DFT results

1. Mg2ZnTe3 in P63/mcm: PBEsol heat of formation -0.64 eV/atom
2. Al2PAsO8 in Cmmm: r²SCAN ε(0) 11.8
3. MgSrOTe in P63mc, No. 186: r²SCAN lowest optical-branch frequency at the BZ center (negative for an imaginary mode) 52.96 cm-1, direction-averaged optical dielectric constant 4.426, orientationally averaged refractive index in the long-wavelength limit 2.104, refractive index difference ne − no -0.133
4. Al4PAs3 in Amm2, No. 38, pressurized to 2 GPa: WC calculated energy gap 1.13 eV
5. Al2Zn2Sr in Fmmm, No. 69: HSE06 calculated energy gap 0.00 eV
6. B2 LaIn: HISS V/N 30.9 Å^3/atom
7. Zn4BeSeTe4 in Imm2, No. 44, under biaxial strain of -1.5% in the (001) plane: DD-r2SCANH+SOC calculated energy gap 2.47 eV
8. ZnCdCuO3 in P-3m1, No. 164: LDA net spin moment 0.17 Bohr magnetons per atom
9. ZnIrCo2 in P4/mmm, No. 123: HSE06 (remark: without LO-TO splitting) maximum zone-center phonon frequency (no LO-TO splitting) 247 cm-1
10. PtZnO3 in R3c, No. 161: PBEsol bulk elastic modulus 213 GPa
11. PtMoHf2 in Fm-3m, No. 225: HSE06 (remark: doubtful: it includes the strain energy of another functional's geometry) heat of formation -0.73 eV/atom
12. BiPtBaO6 in P312, No. 149: WC DOS within ~0.2 eV of EF 0.862 states/eV per atom
13. ZrRuRhGa in F-43m, +3.38% shear strain between [110] and [001]: SCAN calculated energy gap 0.00 eV
14. CuAuBa2 in Amm2, No. 38: LDA DOS within ~0.2 eV of EF 0.727 states/eV per atom, mean Fermi velocity ⟨vF⟩ 4.293 10⁵ m/s
15. Sr4AsP11 in P1, No. 1, fixed Ba4AsP11 cell: r²SCAN lowest optical-branch frequency at the BZ center (negative for an imaginary mode) 46.90 cm-1
16. Sn2TeS3 in R-3m: HSE06 V/N 26.2 Å^3/atom